Calculated properties

SrHfB2C2 (P-3m1), O substituting for C, 1 in 8 by r²SCAN -> substitution energy -0.65 eV
VRh (P4/mmm), Co substituting for V, 1 in 16 by r2SCAN+rVV10 (remark: doubtful: the cells may be in different spin or electronic states, so their differences needn't come from the stated change) -> substitution energy 0.38 eV
PdIn6 (P4/mmm), Sn substituting for In (site 1 of 3), 1 in 24 by HSE -> substitution energy 0.27 eV
Mg2SiTe4 (I-42m), Bi_Si center, 1 out of 8 by r²SCAN -> substitution energy 0.91 eV
palladium (Pd) (Fm-3m), Cu_Pd center, 1 out of 27 by GGA-PBEsol -> substitution energy -0.25 eV
ordered CuBS1.5Se0.5 (C2), As_S center (site 2 of 2), 1 out of 12 by HSE -> substitution energy 1.73 eV
B4CrTa (P6/mmm), Co_Cr center, 1 out of 4 by PET-OMat-S (machine-learned potential) -> substitution energy 0.86 eV
Al5Ti2Zr (I4/mmm), Si_Al center (next to 8 Al and 4 Zr), 1 out of 25 by BEEF-vdW (remark: doubtful: it includes the strain energy of another functional's geometry) -> substitution energy 0.15 eV
MgCu2SnSe4 (P-42m), S substituting for Se, 1 in 16 by optPBE-vdW (remark: doubtful: it includes the strain energy of another functional's geometry) -> substitution energy -0.38 eV
ordered MoAs0.75P0.25 (Pm), Sb_As center (site 1 of 3), 1 out of 12 by r²SCAN -> substitution energy 1.25 eV
Ru2NiCu (P4/mmm), Mn substituting for Cu, 1 in 9 by r2SCAN+rVV10 (remark: doubtful: the cells may be in different spin or electronic states, so their differences needn't come from the stated change) -> substitution energy -1.06 eV
Rb2CaZnF6 (Fm-3m), Br substituting for F, 1 in 24 by AM05 (remark: doubtful: it includes the strain energy of another functional's geometry) -> substitution energy 3.38 eV
inverse Heusler CoFe2Ge, Mo_Co center, 1 out of 8 by GGA-PBEsol -> substitution energy 0.94 eV
Hf10Sb4SnV (C2), P_Sb center, 1 out of 8 by r²SCAN -> substitution energy -0.69 eV
CaGa6Ni (P4/mmm), Al_Ga center (9-fold site), 1 out of 24 by r²SCAN -> substitution energy -0.17 eV
AlLa2Ni4P3 (P-4m2), Ga_Al center, 1 out of 4 by r²SCAN -> substitution energy 0.02 eV
CsLiCdTe2 (I-4m2), Rb substituting for Cs, 1 in 9 by vdW-DF2 (remark: doubtful: it includes the strain energy of another functional's geometry) -> substitution energy 0.19 eV
In3Mg12Pt (P4/mmm), Sn_In center (site 2 of 2), 1 out of 6 by r²SCAN -> substitution energy -0.10 eV
MgB7 (C2/m), Be substituting for Mg (2-fold site), 1 in 8 by SCAN+rVV10 (remark: doubtful: it includes the strain energy of another functional's geometry) -> substitution energy 1.51 eV
GaMg (Cmcm), In_Mg center, 1 out of 12 by mBEEF (remark: doubtful: it includes the strain energy of another functional's geometry) -> substitution energy 0.53 eV
S2SnTe2Zr, Br_S center (next to 2 Sn and 1 Zr) in a sheet, 1 out of 12 by SevenNet-0 (machine-learned potential) -> substitution energy -0.55 eV
Ta3W5 (Im-3m), vanadium-for-tantalum substitution, 1 out of 12 by MACE-MPA-0 (machine-learned potential) -> substitution energy 0.29 eV
Ag3Sn (Pm-3m), Au_Ag center, 1 out of 24 by r2SCAN+rVV10 -> substitution energy -0.20 eV
As2SeZn4 (Cmcm), Bi_As center (6-fold site), 1 out of 8 by r2SCAN+rVV10+SOC (remark: doubtful: it includes the strain energy of another functional's geometry) -> substitution energy 1.27 eV
HfMgPt2Sr (I-4m2), Au_Pt center, 1 out of 10 by r²SCAN -> substitution energy 1.06 eV
Ga4Mg7 (P-6m2), Pb_Ga center (11-fold site), 1 out of 12 by DFT-LDA (remark: doubtful: it includes the strain energy of another functional's geometry) -> substitution energy 0.52 eV
Zn3Se2Te (P3m1), Br substituting for Se (site 1 of 2), 1 in 8 by DFT-LDA (remark: doubtful: it includes the strain energy of another functional's geometry) -> substitution energy 1.00 eV
Rh3BSn (I4/mcm), Sb substituting for Sn, 1 in 6 by HSE -> substitution energy 0.36 eV
L21 Co2FeGa, Ag_Ga center, 1 out of 8 by r²SCAN -> substitution energy 2.56 eV
ordered Mg0.5Zn0.5Hf0.5Zr0.5 (P4mm), W_Hf center, 1 out of 8 by optB88-vdW (remark: doubtful: it includes the strain energy of another functional's geometry) -> substitution energy 1.11 eV
α-vanadia, Pb_V center, 1 out of 8 by r2SCAN+rVV10 -> substitution energy 7.94 eV
Al2MoO6 (P42/mnm), V substituting for Mo, 1 in 4 by rMS-RPBEl -> substitution energy 0.32 eV